RPBE ΔSCF on r²SCAN+rVV10 geometries gives a surface Ru atom (bonded to 6 Al and 4 Ru, and to C and O of the adsorbate; 0.1 Å above the adsorbate-free surface's top heavy atom; one of 3 alike) beside intact adsorbed tricarbonyl(2,3-dimethylbutadiene)ruthenium on bare RuAl (110) substrate (surface coverage 1.00 nm⁻²) (remark: its lab check passed, but had no case like this; at best metastable, as a reacted form is lower) a Ru 3d5/2 CLS relative to the substrate component of 0.25 eV.